First-principles data

Compound & System & Functional & Remark & out-of-plane IR intensity per cell [km/mol] \\
\hline
OH-terminated α-cristobalite SiO2(101) with 4.9 single Si-OH groups per nm² & band of the rock of CH3 bonded to Si (mixed with the antisymmetric Si-C stretch of CH3 bonded to Si; the 2nd highest in wavenumber of 3 such; 2 modes per cell) at the reacting site before the step O-SiMe3* + ZnEt2 → O-ZnEt* + SiMe3Et (earlier: SiMe3(NMe2) binds at O-H and loses NMe2 as HNMe2), 1.6 nm² per periodic cell & r2SCAN+rVV10 & not checked against measurements & 0.0 \\